W adatom on a free-standing 1H-MoSe2 monolayer with a V_Se2 column vacancy (top and bottom Se of the same column missing) was studied in rev-vdW-DF2 on r²SCAN+rVV10 geometries (remark: not checked against measurements; leaving the opening costs more), where its barrier to pass through the sheet from where it lands equals 2.28 eV.
one platinum atom on free-standing monolayer 1H-MoS2 with a vacancy of one molybdenum and all its six sulfur neighbours was studied in r²SCAN+rVV10 (remark: not checked against measurements; the empty opening is metastable; the atom falls into the opening, which then holds it; leaving the opening costs more), where its barrier to pass through the sheet from where it lands equals 0.00 eV.
Within r²SCAN+rVV10, one Hf atom on free-standing monolayer 1H-WS2 with two S vacancies, one in each face and as close as they can be (remark: not checked against measurements) is found to have a barrier to pass through the sheet from where it lands of 5.26 eV.
lone Hf adatom on a suspended 1H-MoS2 sheet, one layer thick, with a 21.8° tilt boundary of pentagons and heptagons with S-S bonds was studied in r²SCAN+rVV10 (remark: not checked against measurements; the atom falls into the opening, which then holds it; a hop in from further out wasn't calculated; leaving the opening costs more), where its barrier to pass through the sheet from where it lands equals 0.00 eV.
single W atom on free-standing ML 1T-SnS2 with a top-bottom S vacancy pair at the shortest possible separation was studied in RPBE on r²SCAN+rVV10 geometries (remark: not checked against measurements; a trap on the path costs more to leave), where its barrier to pass through the sheet from where it lands equals 1.12 eV.
Within HSE06+rVV10 on r²SCAN+rVV10 geometries, lone V adatom on a suspended 1H-MoS2 sheet, one layer thick, with a 21.8° tilt boundary of pentagons and heptagons with S-S bonds (remark: not checked against measurements; a trap on the path costs more to leave; leaving the opening costs more) is found to have a barrier to pass through the sheet from where it lands of 0.07 eV.
Sb adatom on a free-standing 1H-WSe2 monolayer containing a single top-layer Se vacancy was studied in HSE06+rVV10 on r²SCAN+rVV10 geometries (remark: not checked against measurements), where its barrier to pass through the sheet from where it lands (from above) equals 6.46 eV and its barrier to pass through the sheet from where it lands (from below) equals 3.01 eV.
individual Ir atom on free-standing graphene with a pore-6 defect (six atoms of one ring removed) and 6 N substitutionals on the rim sites was studied in r²SCAN+rVV10 (remark: not checked against measurements; the atom falls into the opening, which then holds it; leaving the opening costs more), where its barrier to pass through the sheet from where it lands equals 0.00 eV.
a lone Ti atom on a free-standing graphene membrane with a divacancy, 4 of its perimeter carbon atoms being replaced by N was studied in HSE06+rVV10 on r²SCAN+rVV10 geometries (remark: not checked against measurements; leaving the opening costs more), where its barrier to pass through the sheet from where it lands equals 0.19 eV.
single-atom In on a free-standing graphene monolayer with a C divacancy was studied in rev-vdW-DF2 on r²SCAN+rVV10 geometries (remark: not checked against measurements; a trap on the path costs more to leave; leaving the opening costs more), where its barrier to pass through the sheet from where it lands equals 0.90 eV.
lone aluminum adatom on suspended monolayer graphene with a single C vacancy whose 3 bordering atoms are all nitrogen substitutionals was studied in RPBE on r²SCAN+rVV10 geometries (remark: not checked against measurements; leaving the opening costs more), where its barrier to pass through the sheet from where it lands equals 2.07 eV.
one Zn atom on free-standing pristine monolayer 1T-SnS2 was studied in HSE06+rVV10 on r²SCAN+rVV10 geometries (remark: not checked against measurements; may not be converged), where its barrier to pass through the sheet from where it lands equals 3.67 eV.
Li adatom on a free-standing 1H-WSe2 monolayer with a V_Se2 column vacancy (top and bottom Se of the same column missing) was studied in r²SCAN+rVV10 (remark: not checked against measurements; the path crosses beside the opening), where its barrier to pass through the sheet from where it lands equals 3.52 eV.
one Al atom on a free-standing 1H-MoS2 monolayer with an S tetravacancy, two adjacent sites vacant in both the top and bottom faces was studied in r²SCAN+rVV10 (remark: not checked against measurements; a trap on the path costs more to leave; leaving the opening costs more), where its barrier to pass through the sheet from where it lands equals 0.79 eV.
one Pd atom on free-standing monolayer 1H-MoS2 with O in place of both S atoms of one column was studied in r²SCAN+rVV10 (remark: not checked against measurements), where its barrier to pass through the sheet from where it lands equals 5.07 eV.
Within r²SCAN+rVV10, single Rh atom on freestanding h-BN monolayer with a 21.8° tilt grain boundary of pentagon-heptagon (5-7) pairs containing N-N bonds (remark: not checked against measurements; the highest hop lies on one face, not in the crossing) is found to have a barrier to pass through the sheet from where it lands (from above) of 1.31 eV and a barrier to pass through the sheet from where it lands (from below) of 1.78 eV.
lone silver adatom on suspended monolayer graphene with a single C vacancy whose 3 bordering atoms are all nitrogen substitutionals was studied in HSE06+rVV10 on r²SCAN+rVV10 geometries (remark: not checked against measurements), where its barrier to pass through the sheet from where it lands equals 4.75 eV.
Within RPBE on r²SCAN+rVV10 geometries, single Au atom on freestanding pristine monolayer 1T-HfS2 (remark: not checked against measurements) is found to have a barrier to pass through the sheet from where it lands of 2.50 eV.
Within r²SCAN+rVV10, one Zn atom on defect-free freestanding single-layer 1H-MoS2 (remark: not checked against measurements) is found to have a barrier to pass through the sheet from where it lands of 5.18 eV.
Mo adatom on a free-standing 1H-MoTe2 monolayer with a V_Te2 column vacancy (top and bottom Te of the same column missing) was studied in r²SCAN+rVV10 (remark: not checked against measurements; the top is a crossing of two electronic states; leaving the opening costs more), where its barrier to pass through the sheet from where it lands equals 0.83 eV.
K adatom on a free-standing 1H-NbS2 monolayer with a V_S2 column vacancy (top and bottom S of the same column missing) was studied in r²SCAN+rVV10 on rev-vdW-DF2 geometries (remark: not checked against measurements; noisy, as this method makes the sheet falsely magnetic), where its barrier to pass through the sheet from where it lands equals 4.16 eV.
Within rev-vdW-DF2 on r²SCAN+rVV10 geometries, Nb adatom on a free-standing 1H-WSe2 monolayer with a V_Se2 column vacancy (top and bottom Se of the same column missing) (remark: not checked against measurements; leaving the opening costs more) is found to have a barrier to pass through the sheet from where it lands of 2.18 eV.
lone rhodium adatom on suspended monolayer graphene with a single C vacancy whose 3 bordering atoms are all nitrogen substitutionals was studied in r²SCAN+rVV10 (remark: not checked against measurements; assumes that the spin changes freely; leaving the opening costs more), where its barrier to pass through the sheet from where it lands equals 2.53 eV.
single In atom on freestanding pristine monolayer 1T-HfSe2 was studied in RPBE on r²SCAN+rVV10 geometries (remark: not checked against measurements; may not be converged), where its barrier to pass through the sheet from where it lands equals 4.63 eV.